Simulation summary

Task: estimate the DFT (PBEsol) result for Al$_{3}$Ga$_{2}$N$_{3}$As$_{2}$ [Imm2, #44].
Answer: formation energy -0.5 eV/atom

Task: estimate the AM05 result for RhRuMoSi [I4/mmm, #139].
Answer: formation energy -0.5 eV/atom

Q: What does DFT (PBEsol) give for YAu2As2 [P-3m1]?
A: The formation energy is -0.6 eV/atom.

Task: estimate the DFT-LDA result for La2O3 [R-3c].
Answer: formation energy -3.7 eV/atom
As measured, La2O3 (A-type hexagonal, P-3m1) has a formation enthalpy of -1793.7 kJ/mol.

Q: What does r2SCAN+rVV10 give for Mo$_{2}$O$_{2}$Br$_{7}$Cl [P1, #1]?
A: The formation energy is -1.2 eV/atom.

Task: estimate the MS-B86bl result for RhIrCa [Imma, #74].
Answer: formation energy -0.3 eV/atom

Q: What does r2SCAN+D3(BJ)-ATM give for Cs3Rb2AuSb2 [R-3m]?
A: The formation energy is -0.6 eV/atom.

Q: What does DFT (PBEsol) give for Sc2Au3In2 [R-3m]?
A: The formation energy is -0.6 eV/atom.